Simulation summary

Calculations on ZnCdS2 [P-4m2] with PET-OMAD-S (machine-learned potential) yield an energy of mixing from ZnS and CdS in the F-43m structure of 14.96 meV/atom.
Calculations on CdZn$_{3}$S$_{4}$ [#215] with AM05 yield an energy of mixing from ZnS and CdS in the F-43m structure of 15.44 meV/atom.
Calculations on Cd$_{3}$ZnS$_{4}$ [#215] with hybrid DFT (HSE06) (remark: doubtful: it includes the strain energy of another functional's geometry) yield an energy of mixing from ZnS and CdS in the F-43m structure of 10.61 meV/atom.